Task: estimate the r2SCAN result for CsHgScF6 (cesium mercury scandium fluoride) in P312.
Answer: atomic volume 21.0 Å3/atom

Task: estimate the r²SCAN+SOC result for MnBa2B2O6 in C2/m (ferromagnetic (110) planes stacked antiferromagnetically).
Answer: maximum local spin moment 4.550 μB, max. abs. orbital moment on a single atom 0.000 μB and E − EFM (FM-initialized reference) -8.18 meV per Mn atom

Task: estimate the LAK result for CsRb2Ag3As2 (cesium rubidium silver arsenide) in R-3m ((0001)-plane biaxial strain: -1.5%).
Answer: effective mass of electrons 0.33 m_e

Q: What does r2SCAN give for Sn3TiS4Te4 in C2 ((100)-plane biaxial strain: -0.75%)?
A: The d_max from S to its first coordination shell is 2.651 Å and the out-of-plane strain normal to (100) is 0.851 %.

Q: What does SevenNet-l3i5 (machine-learned potential) give for the Co-Ni-Cu compound Co3Ni3Cu in Cm?
A: The atomic volume is 10.9 Å3/atom.

Task: estimate the PBEsol result for YSc2Ga2N5 (yttrium scandium gallium nitride) in I4/mmm.
Answer: lowest zone-centre optic mode frequency (negative when imaginary) -161.7 cm-1

Task: estimate the r²SCAN+D3(BJ) result for Hf4ZrTiS2Se10 in P1 (+1% biaxial strain in the (001) plane).
Answer: a 7.220 Å, length of lattice vector b 7.488 Å, c-axis length 9.596 Å, ρ_calc 6.404 g cm⁻³, average nearest-neighbor distance 2.589 Å and shortest Zr–X distance (X in the first shell) 2.667 Å

Q: What does PBEsol give for Nb2PdTe4 (niobium palladium telluride) in C2/m?
A: The a is 14.58 Å, the length of lattice vector b is 3.601 Å, the c-axis length is 6.735 Å, the ρ_calc is 8.301 g cm⁻³, the average nearest-neighbor distance is 2.739 Å and the lattice angle β of the conventional cell is 114.8 degrees.